{"compound": "a-Zr2Al2O7", "system": "reaction Zr-O + NH3 → Zr-NH2 + H-O of one molecule with one Zr-O bond, at one 2.02 Å bond picked as typical, with the attacked Zr bonded to 7 O, and the leaving O to 1 Al and 2 Zr at angles of 106° and 121° to the bond, in the product", "method": "r²SCAN+rVV10", "remark": "a learned potential made the glass; other bonds change too; the attacked bond doesn't fully break", "Bader charge on the attacked Zr atom [e]": 2.66, "Bader charge q(O) of the leaving atom [e]": -1.42, "Bader charge of the nitrogen from the molecule [e]": -1.47, "Bader effective charge of the H atom that undergoes transfer [e]": 0.64}